When a free-standing 2D crystal of alpha-magnesium chloride (4-layer stack) is calculated with GW (G₀W₀@r2SCAN), the theoretical direct band gap is 8.989 eV. In experiments on bulk MgCl2 (R-3m), the band gap is 9.2 eV.
We ran PET-OMat-S (machine-learned potential) on Ba3PbCa4Te8 in I4/mmm, No. 139 and found that its bulk modulus K is 33 GPa.
We ran r2SCAN on a (100) film of CaZn2AlSi (about 12 Å thick ({100} on the underlying tetragonal axes), with Ba for the outermost Ca) (remark: doubtful) and found that its density of electronic states g(E) within roughly 0.2 eV on either side of the Fermi level is 0.326 states/eV per atom.
We ran HSE06 on Rb2PdF3Cl in Amm2 and found that its volume per atom is 23.5 A^3/atom.
We ran LDA on RhPtGe2(010) in Pmn21, No. 31 (film 5.5 angstroms in thickness) and found that its theoretical E_g is 0.00 eV.
When K2IrCl2Br4(001) in C2/m, No. 12 (film 11.7 angstroms in thickness) is calculated with vdW-DF-cx (remark: doubtful), the surface energy σ is 0.20 J/m².
We ran EV93 on a (11-20) film of MgCN2 (about 8 Å thick, with Ba for the outermost Mg) and found that its ionization potential is 2.25 eV.
When CN in Pnnm, No. 58 is calculated with PBEsol, the volume per atom is 6.1 A^3/atom.
We ran r2SCAN on Cd on the Zn site (Cd(Zn)) (site 2 of 2) in Cu13Zn3 in P-6m2, No. 187 (substitution level 1/9) and found that its density of electronic states g(E) within roughly 0.4 eV on either side of the Fermi level is 0.273 states/eV per atom.
When HfAgGe2(101) in P4/nmm, No. 129 (film 3.6 angstroms in thickness) is calculated with PBEsol, the work function is 4.58 eV.
When Cl on the Se site (Cl(Se)) in Cd8SeTe7 in P3m1, No. 156 (substitution level 1/4) is calculated with r2SCAN (remark: doubtful), the energy of substitution is 0.49 eV.
When a neutral missing Cu atom (v(Cu)) (site 1 of 3) in ZrCu7Al5 in C2, No. 5 (pure-element reservoirs, 26-atom supercell) is calculated with PBEsol, the energy of formation is 1.68 eV.